r2SCAN-D4//ωB97X-D3(BJ) run on gas-phase dissociative electron attachment e⁻ + PdCpH → PdH⁻ + Cp (remark: not checked against measurements) finished: thermochemical threshold energy at 0 K = 0.83 eV
ωB97M-V//ωB97X-D3(BJ) run on the gas-phase ion-pair formation e⁻ + InH2(NMe2) → InH2⁻ + NMe2⁺ (rearranged) + e⁻ (remark: not checked against measurements) finished: thermochemical threshold energy at 0 K = 7.09 eV
r2SCAN-D4//ωB97X-D3(BJ) run on gas-phase dissociative ionization e⁻ + Hf(SiCl3)(NMe2)3 → Hf(NMe2)3⁺ + SiCl3 + 2 e⁻ (remark: not checked against measurements) finished: thermochemical threshold energy at 0 K = 8.58 eV
CCSD(T)//ωB97X-D3(BJ) run on gas-phase dissociative ionization e⁻ + GeCl2(NEtMe) → GeCl(NEtMe)⁺ + Cl + 2 e⁻ (remark: not checked against measurements) finished: thermochemical threshold energy at 0 K = 10.33 eV